Simulation summary

When K3SbSe4 [R3c] is calculated with r2SCAN+rVV10, the shear elastic modulus is 6.2 GPa, the Young's modulus E is 16.6 GPa, the Poisson's ratio σ is 0.34, the ρ_calc is 3.67 g cm⁻³, the inverse volume compressibility is 17.2 GPa and the universal elastic anisotropy (AU) is 1.2.

When orthorhombic TaNb6Mo5 [Cmmm, No. 65] is calculated with r²SCAN, the B0 is 218 GPa.

When tetragonal LaNi2Si2 [P4/nmm, No. 129] is calculated with r²SCAN, the small-sphere absorption in water over the 400–700 nm range is 19 μm²/μm³ and the small-sphere absorption in water over the 700–1350 nm range is 8.1 μm²/μm³.

When triclinic NiSi4P4 [P1, No. 1] is calculated with r²SCAN, the C45 is 1.8 GPa, the C46 is 2.5 GPa and the C56 is 0.3 GPa.